BiMgGaS₄ (Imma) | r2SCAN | mean atoms-in-molecules (AIM) charge on Bi: 1.39 e | mean atoms-in-molecules (AIM) charge on Mg: 1.71 e | mean atoms-in-molecules (AIM) charge on Ga: 1.36 e | mean atoms-in-molecules (AIM) charge on S: -1.11 e
Fe₂AuAl₃ (P4/mmm) | r2SCAN | electronic DOS at the Fermi energy: 0.47 per eV per atom